Task: estimate the a dielectric-dependent hybrid+SOC result for the interface of PbZr$_{0.25}$Sn$_{0.75}$O$_3$ with lanthanum scandate (substrate: SrSnO$_3$(001)).
Answer: valence band offset of PbZr$_{0.25}$Sn$_{0.75}$O$_3$ with respect to LaScO$_3$ 0.436 eV, calculated energy gap of PbZr$_{0.25}$Sn$_{0.75}$O$_3$ 3.414 eV and calculated energy gap of LaScO$_3$ 6.173 eV

Task: estimate the a dielectric-dependent hybrid+SOC result for the interface of Sr$_{0.5}$Pb$_{0.5}$HfO$_3$ with lead zirconate (substrate: PbZrO$_3$(001)).
Answer: valence band offset of Sr$_{0.5}$Pb$_{0.5}$HfO$_3$ with respect to PbZrO$_3$ -0.068 eV, calculated energy gap of Sr$_{0.5}$Pb$_{0.5}$HfO$_3$ 4.355 eV and calculated energy gap of PbZrO$_3$ 3.495 eV

Task: estimate the a dielectric-dependent hybrid+SOC result for the interface of strontium titanate with AgNb$_{0.75}$Sb$_{0.25}$O$_3$ (substrate: AgNb$_{0.75}$Sb$_{0.25}$O$_3$(001)).
Answer: valence band offset of SrTiO$_3$ with respect to AgNb$_{0.75}$Sb$_{0.25}$O$_3$ -0.310 eV, calculated energy gap of SrTiO$_3$ 3.439 eV and calculated energy gap of AgNb$_{0.75}$Sb$_{0.25}$O$_3$ 2.569 eV

Q: What does a dielectric-dependent hybrid+SOC give for the interface of sodium niobate with potassium metaantimonate (substrate: LSAT(001))?
A: The valence band offset of NaNbO$_3$ with respect to KSbO$_3$ is 0.455 eV, the calculated energy gap of NaNbO$_3$ is 3.539 eV and the calculated energy gap of KSbO$_3$ is 1.999 eV.